Within r2SCAN+rVV10 + transition-state theory with a kT/h prefactor, a regular Hf-O bond near the interface of orthorhombic HfO2(100) on amorphous SiO2 (0.6 Å into the orthorhombic HfO2 from interface 1, total charge 0, reaction: Hf-O + HF → Hf-F + H-O) (remark: one path at one site in one model; not checked against measurements) is found to have a log10 of the ZPE-corrected forward rate constant in s⁻¹ at 125 °C of 7.2, a log10 of the ZPE-corrected forward rate constant in s⁻¹ at 400 °C of 9.8, a log10 of the ZPE-corrected reverse rate constant in s⁻¹ at 125 °C of 6.9 and a log10 of the ZPE-corrected reverse rate constant in s⁻¹ at 400 °C of 9.6.

an O vacancy near the interface in HfO2/SiO2/Si(110) (0.4 Å into the amorphous SiO2 from interface 3, the second interface of SiO2 with HfO2, total charge 0, reaction: Si-Si + H2 → Si-H + H-Si) was studied in r2SCAN + transition-state theory with a kT/h prefactor (remark: one path at one site in one model; the reactants have a lower arrangement; not checked against measurements), where its log10 of the ZPE-corrected forward rate constant in s⁻¹ at 125 °C equals -14.0 and its log10 of the ZPE-corrected forward rate constant in s⁻¹ at 400 °C equals -2.8.